DFT results

| Formula | Method | Remark | TS W···C distance (bond cleavage) [Å] | Imaginary frequency of the transition state (magnitude, rigid slab) [cm⁻¹] | q_ads(TS), net Bader charge [e] | ZPE difference between transition state and initial state [eV] |
|---|---|---|---|---|---|---|
| W(CO)6(ads) → W(CO)5(ads) + CO(ads) on Si-terminated t-WSi2(112) | rev-vdW-DF2 | the barrier may be far too high, as the path may not begin at the reactant's lowest pose | 2.74 | 7 | -1.85 | -0.01 |
| W(C2H5)F2* fragmentation step giving WF2* + C2H5* on an W(110) slab | rev-vdW-DF2 | - | 2.74 | 133 | -0.81 | -0.05 |